DFT results

Ge3PbTe4 in R3m, at 1 GPa | r2SCAN meta-GGA | onset energy of strong light absorption (abs. coeff. 10/μm) 1.142 eV | optical reflectivity at a wavelength of 589 nm 57.45 % | refractive index at 589 nm 5.150 | extinction coefficient k at 589 nm 3.255 | refractive index at 193 nm 0.921 | extinction coefficient k at 193 nm 1.952